First-principles data

ErMn2Ge2 (I4/mmm) by DFT (r2SCAN) → shear modulus μ 50 GPa, Young's modulus of elasticity 125 GPa
CdGaSbS (Pca21) by r2SCANh (remark: without LO-TO splitting) → ω_max(Γ) 309 cm^-1
K2WO4 (C2/m) by r2SCAN+U → magnetization M 0.0 μB per atom
Ba2Si5N8 (Pmn21) by r2SCAN+rVV10 → volume per atom 13 Å^3/atom